Simulation summary

Within HSE, an O vacancy near the interface of amorphous La2O3 on amorphous HfO2 (5.7 Å into the amorphous La2O3 from interface 1, at a site bonded to 4 La) (remark: one site in one model; a metastable level; the glass itself may hold the carrier; a lower electronic state wasn't relaxed; not converged with the cell's size; this method missed its lab check; includes rebonding) is found to have a vertical level above valence band of amorphous La2O3 (charge -1 to 0) of 3.58 eV, a relaxation energy after the vertical transition (charge -1 to 0) of 0.52 eV and a mass-weighted displacement ΔQ between the charge states (0/-1) of 16.3 amu^½ Å.

Within HSE06 on r²SCAN geometries, an O atom (bonded to 3 In and 1 Ga; 2.71 Å from the defect) at interstitial H (charge +1; as a hydroxyl; nearest metals Ga at 2.3 Å, Ga at 2.5 Å, In at 2.7 Å, In at 2.8 Å and Ga at 3.3 Å) in amorphous In-Ga oxide (In:Ga = 1:1) (remark: such values missed their lab check; a learned potential made the glass; includes a lasting rearrangement of the glass) is found to have a quadrupole coupling C_Q of ¹⁷O of 1.91 MHz.

Within r²SCAN, an O atom (bonded to 2 In and 1 Zn; to 2 In, 1 Ga and 1 Zn without the defect; 3.25 Å from the defect) at an O vacancy holding two H (charge +2; as one H on metal and a hydroxyl; the missing O was bonded to 3 In and 1 Zn; nearest metals Zn at 1.9 Å, In at 2.1 Å, In at 2.2 Å, Ga at 3.7 Å and In at 3.8 Å) in a-InGaZnO (In:Ga:Zn = 2:1:2) (remark: such values missed their lab check; a learned potential made the glass; the sign means little, as η is near 1) is found to have a quadrupole coupling C_Q of ¹⁷O of -3.70 MHz and a field-gradient asymmetry η of 0.92.

the gas-phase reaction Ru(C2H5)Cp(CO)2 + Si(NH2)(OSiH3)3 → Ru(NHSi(OSiH3)3)Cp(CO)2 + C2H6 (second reactant: a molecular model of an amino group on oxide; surface modeled: silicon oxynitride) was studied in r²SCAN-D4//ωB97X-D3(BJ) (remark: not checked against measurements), where its transition-state enthalpy at 298 K (relative to the separated reactants, singlet path, step 1 of 3) equals 196.6 kJ/mol.

an O vacancy near the interface of HfO2 on Ga-terminated GaAs(001) (0.1 Å into the GaAs from interface 1, the upper cation-terminated (001) face of GaAs against HfO2, total charge 0, reaction: the O vacancy + H2 → 2 H on its cations) was studied in HSE (remark: one path at one site in one model; not checked against measurements), where its forward barrier equals 1.51 eV.

(0001) cleavage with Os replacing Ru atoms at the fracture plane in Ru (P6_3/mmc, #194) (3.95 Os atoms/nm² (1 per 4 primitive surface cells), charge-neutral supercell, cleaved between atomic layers 2.13 Å apart) was studied in r²SCAN, where its rigid separation energy (at a rigid opening of 2.2 Å) equals 5.487 J/m² and its rigid separation energy (rigidly separated, far apart) equals 5.984 J/m².

An O atom (bonded to 1 In, 1 Ga and 2 Zn; 3.10 Å from the defect) at interstitial H (charge -1; as a hydroxyl; nearest metals Zn at 2.6 Å, Zn at 2.7 Å, Ga at 2.7 Å, In at 2.8 Å and Ga at 2.9 Å) in a-InGaZnO (In:Ga:Zn = 1:3:2) was studied in LAK on r²SCAN geometries (remark: such values missed their lab check; a learned potential made the glass; metals trap two of the electrons, and in HSE06 such forms are almost never as stable as charge +1; the sign means little, as η is near 1), where its quadrupole coupling C_Q of ¹⁷O equals -2.13 MHz.

Within rev-vdW-DF2, the reaction Ir(CH2CHCHCH2)(Cp)* → Ir(CH2CHCCH2)(Cp)* + H* on Ir(211) (remark: the barrier may be too low, as DFT didn't follow the whole path; DFT didn't follow the whole path) is found to have a magnitude of the transition state's imaginary frequency (rigid slab) of 666 cm-1, a net Bader charge on the adsorbate in the transition state of -0.24 e and a zero-point correction to the forward barrier of -0.13 eV.

Within optB86b-vdW on r²SCAN geometries, vacancy-assisted Ir migration in MoC (P-6m2, #187) (substitutional on the Mo site, paired with V_Mo) (remark: the same calculation in r2SCAN missed its lab check) is found to have an activation energy of diffusion at a fixed vacancy concentration of 3.03 eV.

Within rev-vdW-DF2, the band of the O-H stretch of weakly hydrogen-bonded OH bonded to Si (one mode per cell) at the reacting site after the step O-H* + O-MoOCl3* → (O)2MoOCl2* + HCl (earlier: MoOCl4 binds at O-H and loses Cl as HCl) on amorphous SiO2 with a surface OH density of 4.1 nm⁻² (simulation cell of 1.5 nm²) (remark: not checked against measurements; one small patch, and a learned potential made the glass; the product may have lower forms) is found to have an infrared intensity (per cell, field normal to the surface) of 4.0 km/mol.

Within RPBE + harmonic transition-state theory on rescaled rev-vdW-DF2 geometries and vibrations, outward diffusion of F at the Mo(111) surface (1.9 F atoms/nm², from its most stable site up to 2.15 Å deep to that on the surface) (remark: not checked against measurements) is found to have a log10 of the rate constant in s⁻¹ (200 °C) of 5.8, a log10 of the rate constant in s⁻¹ (300 °C) of 7.0 and a log10 of the rate constant in s⁻¹ (400 °C) of 7.9.

Within HSE, the F-Sr pair (F(O)–Sr(Hf)) in HfO2 (Pca2_1, #29) (charge 0, spin 1/2, on the O site with 3 Hf at a mean 2.10 Å, about C1 symmetry, nucleus: Hf with 7 O at 2.01 to 2.33 Å, 2.08 Å from the atom with the most spin) (remark: this charge is never the stable one; the electron may be partly the host's own) is found to have a net spin on the atom (in its Voronoi cell) of -0.012 electrons, a net s spin on the atom (in its PAW sphere) of -0.001 electrons, a net p spin on the atom (in its PAW sphere) of -0.001 electrons and a net d spin on the atom (in its PAW sphere) of -0.011 electrons.

the product adduct in the gas-phase ligand-exchange reaction of SiBr4 with In(CH3)3 to give SiBr3CH3 and In(CH3)2Br (spin singlet) was studied in ωB97X-D3(BJ), where its entropy at 298 K and 1 bar relative to the separated reactants equals -164.6 J/(mol K), its Br-In distance (additional bond between the two reactants) equals 2.97 Å, its Br-In Mayer bond order (additional bond between the two reactants) equals 0.21 and its total Hirshfeld charge on the first reactant's atoms equals -0.12 e.

Within harmonic transition-state theory on r²SCAN+rVV10//rev-vdW-DF2, SiH4* → SiH3* + H* on Cl-precovered Ni/Si-terminated NiSi(111) (6.9 Cl/nm²) (A = 1.16 nm²) (remark: the same calculation in rev-vdW-DF2 missed its lab check on clean surfaces' barriers; any barrier to entering the layer is left out) is found to have a log10 of the reaction probability per collision from the gas (300 °C, if the layer doesn't block it) of -3.1.

Within rev-vdW-DF2, the band of the Si-N stretch of NH2 bonded to Si (mixed with the motion of the slab's own bonds; 6 modes per cell) on amorphous Si3N4 with 4.3 NH2 and 4.3 NH per nm² (1.2 nm² cell) (remark: not checked against measurements; one small patch, and a learned potential made the glass) is found to have an infrared intensity (per cell, field normal to the surface) of 130 km/mol.

Within r²SCAN, a substitutional chlorine impurity (Cl_O) in an amorphous oxide of In and Zn in the atomic ratio 1:1 (O site, d(O–In) = 2.10, 2.14, 2.17, 2.18 Å in the pristine structure) (remark: a learned potential made the glass; not checked against measurements; one site in one model) is found to have a Fermi level, counted upwards from the conduction band minimum, at which the ion takes two electrons and parts into a neutral O vacancy and a distant ion (charge +1) of 0.68 eV.

Within LAK on r²SCAN geometries, a Zn atom (bonded to 5 O; to 4 O without the defect; 3.23 Å from the defect) at an O vacancy (charge 0; the missing O was bonded to 1 In, 1 Ga and 1 Zn; nearest metals In at 1.3 Å, Ga at 1.7 Å, Zn at 3.2 Å, In at 3.4 Å and Zn at 3.5 Å) in amorphous In-Ga-Zn oxide (In:Ga:Zn = 1:2:1) (remark: such values missed their lab check; a learned potential made the glass; includes a lasting rearrangement of the glass) is found to have a quadrupole coupling C_Q of ⁶⁷Zn of 26.0 MHz.

Within r²SCAN, substitutional W on the C site at the 30° Shockley partial dislocation in C (Fd-3m, #227) (Burgers vector 1/6⟨112⟩, line along ⟨110⟩, glide plane (111), core structure: glide set, with its core atoms paired along the line, one defect per 10.1 Å of line) (remark: not checked against measurements) is found to have a transition level above the bulk valence band (+2/+1, at the core) of 0.29 eV, a transition level above the bulk valence band (+1/0, at the core) of 1.13 eV, a transition level above the bulk valence band (0/-2, at the core) of 1.60 eV, a transition level above the bulk valence band (+1/0, in the bulk) of 0.77 eV and a transition level above the bulk valence band (0/-1, in the bulk) of 3.72 eV.

a free-standing (001)-cut membrane of rutile-structured TiO2 (P42/mnm) comprising 10 cationic layers (2×2 supercell of 84 Å², on each face 4 O sites each replaced by 2 F) was studied in r²SCAN+rVV10 (remark: not checked against measurements; the k-mesh can miss a band edge), where its electron affinity (from the bulk band edge, mean of both faces) equals 6.42 eV.

The reaction Si-O + CH3OH → Si-OCH3 + H-O of one molecule with one Si-O bond in amorphous La2Si2O7 network (at a typical Si–O–Si linkage of 118°, breaking bond 1.66 Å, target Si bonded to 4 O, leaving O to 2 Si) was studied in r²SCAN on r²SCAN+rVV10 geometries (remark: barely checked against measurements; a learned potential made the glass; other bonds change too; probably about 0.2 eV too low, to judge by coupled cluster on molecules; the search is unsure in glasses with a metal), where its transition-state energy (relative to the free gas and the empty glass) equals 2.99 eV.

A Cd dopant on a C site in 4H-SiC (4H, C(h) site, neutral charge state, 2 unpaired electrons, defect concentration 1×10²⁰ cm⁻³) was studied in PBEsol (partly with r²SCAN force constants) + T-matrix and Boltzmann transport (remark: the same calculation in r2SCAN missed its lab check; leaves out scattering by the defect's spin or reorientation; from a small supercell, whose images affect the defect strongly), where its mean phonon-defect scattering rate (2 THz) equals 15 ns⁻¹, its mean phonon-defect scattering rate (3 THz) equals 340 ns⁻¹, its mean phonon-defect scattering rate (4 THz) equals 39 ns⁻¹, its mean phonon-defect scattering rate (6 THz) equals 140 ns⁻¹, its mean phonon-defect scattering rate (8 THz) equals 180 ns⁻¹ and its mean phonon-defect scattering rate (12 THz) equals 170 ns⁻¹.

Within r²SCAN, an N vacancy with added F near the interface of Al2O3 on GaN(0001) (0.9 Å into the GaN from interface 2, the N face, (000-1), of GaN against Al2O3) (remark: one site in one model; not checked against measurements) is found to have a passivation reaction energy (negative if exothermic) exchanging atoms with F2 molecules (Fermi level at mid-gap of GaN) of -4.64 eV and a passivation reaction energy (negative if exothermic) from HF, releasing 1/2 H2 (Fermi level at mid-gap of GaN) of -1.82 eV.

The band of the antisymmetric Ge-H stretch of GeH2 bonded to two Ge (mixed with the Ge-H stretch of GeH2 bonded to Ge; one mode per cell) at the reacting site after the step Ge2H6(g) → Ge2H5* + H* (at the two atoms of one dimer (bare Ge and bare Ge)) on bare Si(001) slab with the (2×1) reconstruction (simulation cell of 2.4 nm²) was studied in GGA-PBEsol (remark: the product may have lower forms), where its harmonic wavenumber equals 2059 cm-1.

the reaction SiF3-SiH2F + H2O (Si-Si cleavage, aqueous, Si cluster model) (associative route in pure H₂O, 3 explicit waters in addition to the reactants) was studied in DLPNO-CCSD(T)/CBS//B3LYP-D4 plus ωB97M-V/SMD solvation (remark: this method missed its lab check), where its Gibbs energy barrier at 25 °C (largest rise from the reactants or any minimum reached first) equals 96.8 kJ/mol and its log10 of the Eyring rate per bond in s⁻¹ (25 °C, in pure water) equals -4.2.

The Ga-H pair (Ga(Al)–H(i)) in wurtzite AlN (charge 0, spin 1/2, about Cs symmetry, nucleus: N with 4 Al at 1.88 to 1.93 Å and 1 H at 2.11 Å, 2.11 Å from the atom with the most spin) was studied in HSE (remark: this charge is never the stable one), where its principal ¹⁴N hyperfine value (smallest in size) equals 9.32 MHz, its principal ¹⁴N hyperfine value (middle in size) equals 9.33 MHz, its principal ¹⁴N hyperfine value (largest in size) equals 20.1 MHz and its core-polarization part of the isotropic ¹⁴N hyperfine coupling equals -3.18 MHz.

Within LC-ωPBE-D3(BJ)/SMD//B3LYP-D4 with no outer waters and a literature proton hydration energy, the formation of [Zn(C3H4N2)2(OH)(H2O)]⁺(aq) from [Zn(C3H4N2)2(H2O)4]²⁺(aq) with release of H⁺ and 2 H2O into solution (ligand, in any protonation state: imidazole) (remark: the same calculation in ωB97M-V/SMD missed its lab check; the method's mean absolute error on like measurements is 4.1 log units) is found to have a pKa at 25 °C of 4.1.

The P-Si pair (P(Si)–Si(Hf)) in HfSiO4 (I4_1/amd, #141) (charge +1, Cs symmetry, local vibrational mode: the highest of 2) was studied in RPBE at r²SCAN's lattice (remark: its lab check passed, but had no case like this; the structure may be metastable in r2SCAN; may lie within the host's longitudinal optical band), where its harmonic wavenumber equals 1152 cm-1.

a bilayer of HfSSe (Se-Hf-S from the bottom) on HfSSe (S-Hf-Se from the bottom) sliding from AbC AcB to AbC BaC stacking (sites lettered from the bottom, anions in capitals) was studied in DFT-LDA (remark: not checked against measurements), where its energy of a shear domain wall (Frenkel-Kontorova model) equals 0.690 eV/nm, its energy of a tensile domain wall (Frenkel-Kontorova model) equals 1.086 eV/nm and its width of a tensile domain wall (Frenkel-Kontorova model) equals 6.78 nm.

Within PBEsol on HSE06 geometries, C on O's site next to Y on Zr's site in monoclinic ZrO2 (P21/c) (charge 0, spin 1/2, on the O site with 3 Zr at a mean 2.09 Å, about C1 symmetry, nucleus: O with 3 Zr at 2.04 to 2.15 Å, 2.74 Å from the atom with the most spin) is found to have an isotropic ¹⁷O hyperfine coupling a of -6.14 MHz, an axial ¹⁷O hyperfine coupling b (A∥ = a + 2b) of -4.15 MHz and a net spin on the atom (in its Voronoi cell) of 0.035 electrons.

Within rev-vdW-DF2//r²SCAN+rVV10, the reaction O-AlMeCl* + O3 → O-AlCl(OOOMe)* (oxidant's insertion; following O-H* + AlMe2Cl → O-AlMeCl* + CH4; the grafted Al is bonded to one O and two OH of the surface) on hydroxylated α-Al2O3(0001) with 15.3 bridging OH/nm² (surface supercell of 1.37 nm²) (remark: not checked against measurements; a barrierless path may exist; a higher saddle may lie on the way; one determinant describes ozone poorly; the saddle covers only a later part of the step; the saddle covers only part of the step) is found to have a reverse barrier of 2.06 eV.

Within DD-r²SCAN, an Au dopant on an In site in bixbyite In2O3 (6-fold O-coordinated In site, mean distance 2.18 Å, total magnetic moment 0 μB for q = +2 and 1 μB for q = +1) (remark: one charge is never the lowest (negative U); the carrier changes its orbital on the way; such barriers missed their lab check, and real ones can be far lower) is found to have a Marcus capture barrier (electron capture at charge +2) of 0.03 eV.

A Zn atom (bonded to 4 O; 2.98 Å from the defect) at an O vacancy holding one H (charge -1; as H on metal; the missing O was bonded to 1 In, 1 Ga and 1 Zn; nearest metals Ga at 1.8 Å, Zn at 2.5 Å, In at 2.6 Å, Zn at 3.0 Å and In at 3.5 Å) in a-InGaZnO (In:Ga:Zn = 4:2:3) was studied in r²SCAN (remark: not checked against measurements; a learned potential made the glass; it may ionize in a larger cell; metals trap two of the electrons, and in HSE06 such forms are almost never as stable as charge +1; without the cell's charged background, about 0.2 eV higher per unit of positive charge; with the core hole its sign may differ), where its initial-state Zn 1s binding-energy shift (relative to its element's mean in the defect-free film) equals 0.47 eV and its initial-state Zn 1s binding-energy shift (relative to the same atom without the defect) equals 0.10 eV.